{"formula": "amorphous InGaZnO4", "case": "O atom (neighbours Ga at 1.88 Å (which has 4 O), Zn at 1.99 Å (4 O), Zn at 2.00 Å (4 O), Zn at 2.05 Å (4 O); 2.63 Å from the defect) at interstitial H (charge 0; as H on metal; nearest metals Zn at 1.7 Å, In at 2.2 Å, Ga at 2.7 Å, Ga at 3.1 Å and Ga at 3.2 Å)", "xc": "HSE06 on r2SCAN geometries", "remark": "a learned potential made the glass; the structure isn't a minimum in HSE06; this form is never the stable one in HSE06", "isotropic ¹⁷O hyperfine coupling [MHz]": -14.3, "principal ¹⁷O hyperfine value (smallest in size) [MHz]": -1.7, "principal ¹⁷O hyperfine value (middle in size) [MHz]": -1.9, "principal ¹⁷O hyperfine value (largest in size) [MHz]": -39.2}
{"formula": "a-InGaZnO (In:Ga:Zn = 5:1:3)", "case": "O atom (neighbours Ga at 1.92 Å (which has 4 O), Zn at 2.16 Å (5 O), In at 2.24 Å (6 O), In at 2.28 Å (6 O); 2.48 Å from the defect) at interstitial H (charge 0; as H on metal; nearest metals Zn at 1.7 Å, In at 2.7 Å, In at 2.9 Å, Zn at 2.9 Å and In at 3.5 Å)", "xc": "r²SCAN", "remark": "a learned potential made the glass; the structure isn't a minimum in HSE06; this form is never the stable one in HSE06", "isotropic ¹⁷O hyperfine coupling [MHz]": -44.6, "principal ¹⁷O hyperfine value (smallest in size) [MHz]": -30.3, "principal ¹⁷O hyperfine value (middle in size) [MHz]": -30.5, "principal ¹⁷O hyperfine value (largest in size) [MHz]": -72.9}
{"formula": "amorphous gallium-zinc oxide (2:1 Ga:Zn)", "case": "O atom (neighbours Ga at 1.85 Å (which has 3 O), Ga at 1.86 Å (4 O), Zn at 1.90 Å (4 O); 2.89 Å from the defect) at an O vacancy (charge +1; the missing O was bonded to 2 Ga and 1 Zn; nearest metals Ga at 1.6 Å, Zn at 2.0 Å, Ga at 2.5 Å, Zn at 2.9 Å and Ga at 3.1 Å)", "xc": "LAK on r2SCAN geometries", "remark": "not checked against measurements; a learned potential made the glass; this form is never the stable one in HSE06", "isotropic ¹⁷O hyperfine coupling [MHz]": -44.5, "principal ¹⁷O hyperfine value (smallest in size) [MHz]": -35.6, "principal ¹⁷O hyperfine value (middle in size) [MHz]": -35.7, "principal ¹⁷O hyperfine value (largest in size) [MHz]": -62.3}
{"formula": "amorphous Ga2O3", "case": "O atom (neighbours Ga at 1.79 Å (which has 3 O), Ga at 1.90 Å (5 O), Ga at 2.21 Å (5 O); 2.64 Å from the defect) at an O vacancy holding one H (charge 0; as H on metal; the missing O was bonded to 3 Ga; nearest metals Ga at 1.1 Å, Ga at 1.8 Å, Ga at 3.0 Å, Ga at 3.5 Å and Ga at 3.7 Å)", "xc": "r²SCAN", "remark": "not checked against measurements; a learned potential made the glass; this form is never the stable one in HSE06", "isotropic ¹⁷O hyperfine coupling [MHz]": -36.6, "principal ¹⁷O hyperfine value (smallest in size) [MHz]": -17.9, "principal ¹⁷O hyperfine value (middle in size) [MHz]": -18.8, "principal ¹⁷O hyperfine value (largest in size) [MHz]": -73.0}
{"formula": "amorphous In-Zn oxide (In:Zn = 1:5)", "case": "O atom (neighbours Zn at 1.99 Å (which has 3 O), Zn at 2.03 Å (4 O), Zn at 2.06 Å (4 O), In at 2.24 Å (6 O); 2.49 Å from the defect) with the most spin in its sphere at interstitial H (charge 0; as H on metal; nearest metals Zn at 1.7 Å, Zn at 1.7 Å, In at 2.8 Å, Zn at 3.0 Å and In at 3.0 Å)", "xc": "r²SCAN", "remark": "a learned potential made the glass; the structure isn't a minimum in HSE06; this form is never the stable one in HSE06", "isotropic ¹⁷O hyperfine coupling [MHz]": -21.0, "principal ¹⁷O hyperfine value (smallest in size) [MHz]": 10.0, "principal ¹⁷O hyperfine value (middle in size) [MHz]": 10.0, "principal ¹⁷O hyperfine value (largest in size) [MHz]": -84.0}
{"formula": "amorphous gallium-zinc oxide (5:1 Ga:Zn)", "case": "O atom (neighbours Ga at 1.85 Å (which has 3 O), Ga at 1.91 Å (5 O), Zn at 1.95 Å (4 O); 2.86 Å from the defect) at an O vacancy (charge +1; the missing O was bonded to 3 Ga; nearest metals Ga at 1.7 Å, Ga at 1.8 Å, Ga at 2.3 Å, Ga at 3.4 Å and Ga at 3.4 Å)", "xc": "HSE06 on r2SCAN geometries", "remark": "not checked against measurements; a learned potential made the glass; this form is never the stable one in HSE06", "isotropic ¹⁷O hyperfine coupling [MHz]": -58.4, "principal ¹⁷O hyperfine value (smallest in size) [MHz]": -44.0, "principal ¹⁷O hyperfine value (middle in size) [MHz]": -44.8, "principal ¹⁷O hyperfine value (largest in size) [MHz]": -86.4}
{"formula": "amorphous In-Ga-Zn oxide (In:Ga:Zn = 3:2:1)", "case": "O atom (neighbours Ga at 1.84 Å (which has 3 O), Zn at 1.93 Å (4 O), In at 2.15 Å (5 O); 3.18 Å from the defect) at an O vacancy (charge +1; the missing O was bonded to 2 In, 1 Ga and 1 Zn; nearest metals Ga at 2.0 Å, Zn at 2.5 Å, In at 2.7 Å, In at 3.1 Å and In at 3.6 Å)", "xc": "HSE06 on r2SCAN geometries", "remark": "not checked against measurements; a learned potential made the glass; it may ionize in a larger cell; this form is never the stable one in HSE06", "isotropic ¹⁷O hyperfine coupling [MHz]": -74.7, "principal ¹⁷O hyperfine value (smallest in size) [MHz]": -65.7, "principal ¹⁷O hyperfine value (middle in size) [MHz]": -66.3, "principal ¹⁷O hyperfine value (largest in size) [MHz]": -92.2}
{"formula": "amorphous indium-zinc oxide (1:2 In:Zn)", "case": "O atom (neighbours Zn at 1.95 Å (which has 4 O), Zn at 2.03 Å (5 O), In at 2.11 Å (4 O), In at 2.23 Å (6 O); 3.04 Å from the defect) at an O vacancy (charge +1; the missing O was bonded to 2 In and 2 Zn; nearest metals In at 2.0 Å, Zn at 2.3 Å, Zn at 2.5 Å, In at 2.7 Å and Zn at 3.2 Å)", "xc": "LAK on r2SCAN geometries", "remark": "not checked against measurements; a learned potential made the glass; it may ionize in a larger cell; this form is never the stable one in HSE06", "isotropic ¹⁷O hyperfine coupling [MHz]": -51.9, "principal ¹⁷O hyperfine value (smallest in size) [MHz]": -41.2, "principal ¹⁷O hyperfine value (middle in size) [MHz]": -41.5, "principal ¹⁷O hyperfine value (largest in size) [MHz]": -73.1}
{"formula": "a-InGaZnO (In:Ga:Zn = 1:3:6)", "case": "O atom (neighbours Ga at 1.85 Å (which has 4 O), Ga at 1.86 Å (3 O), Zn at 1.89 Å (4 O); 3.05 Å from the defect) at an O vacancy holding one H (charge 0; as H on metal; the missing O was bonded to 2 Ga and 2 Zn; nearest metals Zn at 1.8 Å, Zn at 2.2 Å, Ga at 2.7 Å, Ga at 3.1 Å and Ga at 3.4 Å)", "xc": "r²SCAN", "remark": "not checked against measurements; a learned potential made the glass; this form is never the stable one in HSE06", "isotropic ¹⁷O hyperfine coupling [MHz]": -84.0, "principal ¹⁷O hyperfine value (smallest in size) [MHz]": -72.0, "principal ¹⁷O hyperfine value (middle in size) [MHz]": -72.0, "principal ¹⁷O hyperfine value (largest in size) [MHz]": -108}
{"formula": "a-InGaZnO (In:Ga:Zn = 1:1:2)", "case": "O atom (neighbours In at 2.07 Å (which has 3 O), In at 2.08 Å (6 O), In at 2.13 Å (6 O); 3.4 Å from the defect) at an O vacancy holding one H (charge 0; as H on metal; the missing O was bonded to 3 In and 1 Zn; nearest metals Zn at 1.9 Å, In at 2.2 Å, In at 2.8 Å, In at 3.4 Å and Zn at 3.8 Å)", "xc": "HSE06 on r2SCAN geometries", "remark": "not checked against measurements; a learned potential made the glass; this form is never the stable one in HSE06", "isotropic ¹⁷O hyperfine coupling [MHz]": -61.4, "principal ¹⁷O hyperfine value (smallest in size) [MHz]": -43.5, "principal ¹⁷O hyperfine value (middle in size) [MHz]": -44.3, "principal ¹⁷O hyperfine value (largest in size) [MHz]": -96.5}
{"formula": "a-InGaZnO (In:Ga:Zn = 2:1:2)", "case": "O atom (neighbours Zn at 1.96 Å (which has 3 O), In at 2.16 Å (6 O), In at 2.16 Å (5 O), In at 2.31 Å (6 O); 3.15 Å from the defect) at an O vacancy (charge +1; the missing O was bonded to 1 In and 3 Zn; nearest metals Zn at 1.5 Å, Zn at 2.1 Å, In at 2.5 Å, Zn at 3.5 Å and Ga at 3.6 Å)", "xc": "HSE06 on r2SCAN geometries", "remark": "not checked against measurements; a learned potential made the glass; it may ionize in a larger cell; this form is never the stable one in HSE06", "isotropic ¹⁷O hyperfine coupling [MHz]": -31.2, "principal ¹⁷O hyperfine value (smallest in size) [MHz]": -25.6, "principal ¹⁷O hyperfine value (middle in size) [MHz]": -26.0, "principal ¹⁷O hyperfine value (largest in size) [MHz]": -42.1}
{"formula": "a-InGaZnO (In:Ga:Zn = 1:4:1)", "case": "O atom (neighbours Ga at 1.83 Å (which has 4 O), Zn at 1.97 Å (6 O), In at 2.08 Å (4 O); 3.33 Å from the defect) at an O vacancy (charge +1; the missing O was bonded to 1 In, 1 Ga and 1 Zn; nearest metals In at 2.0 Å, Ga at 2.1 Å, Zn at 2.2 Å, Ga at 3.3 Å and Ga at 3.7 Å)", "xc": "LAK on r2SCAN geometries", "remark": "not checked against measurements; a learned potential made the glass; this form is never the stable one in HSE06", "isotropic ¹⁷O hyperfine coupling [MHz]": -45.0, "principal ¹⁷O hyperfine value (smallest in size) [MHz]": -36.3, "principal ¹⁷O hyperfine value (middle in size) [MHz]": -36.5, "principal ¹⁷O hyperfine value (largest in size) [MHz]": -62.2}
{"formula": "amorphous In-Zn oxide (In:Zn = 2:1)", "case": "O atom (neighbours Zn at 1.98 Å (which has 5 O), Zn at 2.02 Å (4 O), In at 2.14 Å (5 O); 2.31 Å from the defect) at interstitial H (charge 0; as H on metal; nearest metals Zn at 1.7 Å, Zn at 2.4 Å, In at 2.8 Å, In at 3.1 Å and Zn at 3.2 Å)", "xc": "r²SCAN", "remark": "a learned potential made the glass; the structure isn't a minimum in HSE06; this form is never the stable one in HSE06", "isotropic ¹⁷O hyperfine coupling [MHz]": -57.0, "principal ¹⁷O hyperfine value (smallest in size) [MHz]": -30.0, "principal ¹⁷O hyperfine value (middle in size) [MHz]": -30.0, "principal ¹⁷O hyperfine value (largest in size) [MHz]": -110}
{"formula": "amorphous Ga-Zn oxide (Ga:Zn = 1:2)", "case": "O atom (neighbours Ga at 1.86 Å (which has 4 O), Zn at 1.99 Å (3 O), Zn at 2.00 Å (4 O), Zn at 2.03 Å (3 O); 2.91 Å from the defect) at an O vacancy (charge +1; the missing O was bonded to 4 Zn; nearest metals Zn at 1.8 Å, Zn at 2.2 Å, Zn at 2.2 Å, Zn at 2.5 Å and Zn at 3.3 Å)", "xc": "LAK on r2SCAN geometries", "remark": "not checked against measurements; a learned potential made the glass; it may ionize in a larger cell; this form is never the stable one in HSE06", "isotropic ¹⁷O hyperfine coupling [MHz]": -134, "principal ¹⁷O hyperfine value (smallest in size) [MHz]": -127, "principal ¹⁷O hyperfine value (middle in size) [MHz]": -127, "principal ¹⁷O hyperfine value (largest in size) [MHz]": -148}
{"formula": "amorphous indium-zinc oxide (1:1 In:Zn)", "case": "O atom (neighbours Zn at 2.04 Å (which has 4 O), In at 2.09 Å (4 O), In at 2.21 Å (6 O), In at 2.26 Å (6 O); 3.61 Å from the defect) at an O vacancy (charge +1; the missing O was bonded to 2 In and 1 Zn; nearest metals In at 2.0 Å, Zn at 2.1 Å, In at 2.2 Å, In at 3.1 Å and In at 3.3 Å)", "xc": "LAK on r2SCAN geometries", "remark": "not checked against measurements; a learned potential made the glass; it may ionize in a larger cell; this form is never the stable one in HSE06", "isotropic ¹⁷O hyperfine coupling [MHz]": -28.9, "principal ¹⁷O hyperfine value (smallest in size) [MHz]": -21.5, "principal ¹⁷O hyperfine value (middle in size) [MHz]": -21.7, "principal ¹⁷O hyperfine value (largest in size) [MHz]": -43.6}
{"formula": "a-InGaZnO (In:Ga:Zn = 1:3:2)", "case": "O atom (neighbours Ga at 1.84 Å (which has 3 O), Zn at 2.15 Å (4 O), In at 2.40 Å (6 O), In at 2.44 Å (6 O); 2.35 Å from the defect) at an O vacancy (charge +1; the missing O was bonded to 1 In and 3 Ga; nearest metals Ga at 1.6 Å, Ga at 1.8 Å, Ga at 2.3 Å, In at 2.4 Å and Ga at 3.2 Å)", "xc": "HSE06 on r2SCAN geometries", "remark": "not checked against measurements; a learned potential made the glass; this form is never the stable one in HSE06", "isotropic ¹⁷O hyperfine coupling [MHz]": -45.0, "principal ¹⁷O hyperfine value (smallest in size) [MHz]": -29.1, "principal ¹⁷O hyperfine value (middle in size) [MHz]": -29.4, "principal ¹⁷O hyperfine value (largest in size) [MHz]": -76.5}
{"formula": "amorphous Ga-Zn oxide (Ga:Zn = 1:5)", "case": "O atom (neighbours Ga at 1.87 Å (which has 4 O), Zn at 1.90 Å (3 O), Zn at 2.01 Å (5 O), Zn at 2.20 Å (5 O); 3.04 Å from the defect) at an O vacancy (charge +1; the missing O was bonded to 4 Zn; nearest metals Zn at 1.8 Å, Zn at 1.9 Å, Zn at 2.0 Å, Zn at 2.4 Å and Zn at 3.1 Å)", "xc": "HSE06 on r2SCAN geometries", "remark": "not checked against measurements; a learned potential made the glass; this form is never the stable one in HSE06", "isotropic ¹⁷O hyperfine coupling [MHz]": -34.7, "principal ¹⁷O hyperfine value (smallest in size) [MHz]": -24.8, "principal ¹⁷O hyperfine value (middle in size) [MHz]": -25.2, "principal ¹⁷O hyperfine value (largest in size) [MHz]": -54.2}
{"formula": "a-InGaZnO (In:Ga:Zn = 1:1:4)", "case": "O atom (neighbours Zn at 1.92 Å (which has 4 O), Zn at 2.01 Å (4 O), In at 2.18 Å (4 O), In at 2.21 Å (6 O); 3.31 Å from the defect) at an O vacancy (charge +1; the missing O was bonded to 2 In and 2 Zn; nearest metals In at 1.7 Å, Zn at 2.0 Å, Zn at 2.3 Å, Ga at 3.0 Å and In at 3.1 Å)", "xc": "LAK on r2SCAN geometries", "remark": "not checked against measurements; a learned potential made the glass; this form is never the stable one in HSE06", "isotropic ¹⁷O hyperfine coupling [MHz]": -40.6, "principal ¹⁷O hyperfine value (smallest in size) [MHz]": -31.6, "principal ¹⁷O hyperfine value (middle in size) [MHz]": -31.8, "principal ¹⁷O hyperfine value (largest in size) [MHz]": -58.6}
{"formula": "amorphous indium-gallium oxide (1:5 In:Ga)", "case": "O atom (neighbours Ga at 1.82 Å (which has 4 O), Ga at 1.87 Å (3 O), Ga at 2.03 Å (5 O); 3.07 Å from the defect) at an O vacancy (charge +1; the missing O was bonded to 3 Ga; nearest metals Ga at 1.7 Å, Ga at 1.9 Å, Ga at 2.3 Å, In at 3.5 Å and Ga at 3.7 Å)", "xc": "HSE06 on r2SCAN geometries", "remark": "not checked against measurements; a learned potential made the glass; this form is never the stable one in HSE06", "isotropic ¹⁷O hyperfine coupling [MHz]": -25.9, "principal ¹⁷O hyperfine value (smallest in size) [MHz]": -12.5, "principal ¹⁷O hyperfine value (middle in size) [MHz]": -12.9, "principal ¹⁷O hyperfine value (largest in size) [MHz]": -52.3}
{"formula": "amorphous Ga-Zn oxide (Ga:Zn = 1:1)", "case": "O atom (neighbours Ga at 1.90 Å (which has 4 O), Zn at 1.96 Å (3 O), Zn at 1.99 Å (3 O), Zn at 2.00 Å (4 O); 2.55 Å from the defect) at an O vacancy (charge +1; the missing O was bonded to 1 Ga and 3 Zn; nearest metals Zn at 1.9 Å, Zn at 1.9 Å, Ga at 2.0 Å, Zn at 2.1 Å and Zn at 3.7 Å)", "xc": "HSE06 on r2SCAN geometries", "remark": "not checked against measurements; a learned potential made the glass; this form is never the stable one in HSE06", "isotropic ¹⁷O hyperfine coupling [MHz]": -63.7, "principal ¹⁷O hyperfine value (smallest in size) [MHz]": -53.2, "principal ¹⁷O hyperfine value (middle in size) [MHz]": -53.6, "principal ¹⁷O hyperfine value (largest in size) [MHz]": -84.1}
{"formula": "a-InGaZnO (In:Ga:Zn = 5:1:6)", "case": "O atom (neighbours Zn at 2.00 Å (which has 5 O), Zn at 2.00 Å (4 O), Zn at 2.07 Å (4 O), In at 2.12 Å (3 O); 4.07 Å from the defect) at an O vacancy holding one H (charge 0; as H on metal; the missing O was bonded to 2 In and 2 Zn; nearest metals Zn at 1.9 Å, Zn at 2.1 Å, In at 2.1 Å, In at 2.3 Å and In at 3.7 Å)", "xc": "HSE06 on r2SCAN geometries", "remark": "not checked against measurements; a learned potential made the glass; this form is never the stable one in HSE06", "isotropic ¹⁷O hyperfine coupling [MHz]": -17.8, "principal ¹⁷O hyperfine value (smallest in size) [MHz]": -4.6, "principal ¹⁷O hyperfine value (middle in size) [MHz]": -4.6, "principal ¹⁷O hyperfine value (largest in size) [MHz]": -44.3}
{"formula": "amorphous indium-gallium oxide (1:1 In:Ga)", "case": "O atom (neighbours Ga at 1.84 Å (which has 4 O), Ga at 1.90 Å (5 O), In at 2.19 Å (4 O); 3.21 Å from the defect) at an O vacancy holding one H (charge 0; as H on metal; the missing O was bonded to 3 In; nearest metals In at 1.9 Å, In at 2.1 Å, Ga at 3.2 Å, In at 3.3 Å and In at 3.5 Å)", "xc": "LAK on r2SCAN geometries", "remark": "not checked against measurements; a learned potential made the glass; it may ionize in a larger cell; this form is never the stable one in HSE06", "isotropic ¹⁷O hyperfine coupling [MHz]": -102, "principal ¹⁷O hyperfine value (smallest in size) [MHz]": -90.0, "principal ¹⁷O hyperfine value (middle in size) [MHz]": -90.0, "principal ¹⁷O hyperfine value (largest in size) [MHz]": -127}
{"formula": "a-InGaZnO (In:Ga:Zn = 2:1:3)", "case": "O atom (neighbours Zn at 1.99 Å (which has 4 O), Zn at 2.01 Å (4 O), In at 2.13 Å (6 O), In at 2.24 Å (5 O); 3.48 Å from the defect) at an O vacancy holding one H (charge 0; as H on metal; the missing O was bonded to 2 In, 1 Ga and 1 Zn; nearest metals In at 1.7 Å, In at 1.8 Å, Ga at 2.5 Å, Zn at 2.6 Å and Zn at 3.2 Å)", "xc": "r²SCAN", "remark": "not checked against measurements; a learned potential made the glass; this form is never the stable one in HSE06", "isotropic ¹⁷O hyperfine coupling [MHz]": -26.4, "principal ¹⁷O hyperfine value (smallest in size) [MHz]": -16.8, "principal ¹⁷O hyperfine value (middle in size) [MHz]": -16.9, "principal ¹⁷O hyperfine value (largest in size) [MHz]": -45.4}
{"formula": "amorphous In-Ga oxide (In:Ga = 1:2)", "case": "O atom (neighbours Ga at 1.81 Å (which has 3 O), Ga at 1.98 Å (6 O), In at 2.02 Å (6 O); 3.26 Å from the defect) at an O vacancy (charge +1; the missing O was bonded to 2 In and 1 Ga; nearest metals Ga at 1.9 Å, In at 2.1 Å, In at 2.7 Å, Ga at 3.5 Å and Ga at 3.5 Å)", "xc": "HSE06 on r2SCAN geometries", "remark": "not checked against measurements; a learned potential made the glass; this form is never the stable one in HSE06", "isotropic ¹⁷O hyperfine coupling [MHz]": -22.3, "principal ¹⁷O hyperfine value (smallest in size) [MHz]": -10.6, "principal ¹⁷O hyperfine value (middle in size) [MHz]": -11.1, "principal ¹⁷O hyperfine value (largest in size) [MHz]": -45.2}